Calculated properties

## film of chalcopyrite MgGeP2(001) on tetragonal AlInP2(001) [zincblende (100)], coincidence cell 2
HSE results
remark: not checked against measurements
barrier height for holes going from the film to the substrate: 0.02 eV
barrier height for electrons going from the substrate to the film: -0.08 eV

## film of cubic antiperovskite Ca3PN(110) on tetragonal HgCdTe2(100) [zincblende (110)]
r²SCAN+rVV10 with HSE06 band edges results
barrier height for holes going from the film to the substrate: 0.86 eV
barrier height for electrons going from the substrate to the film: 2.05 eV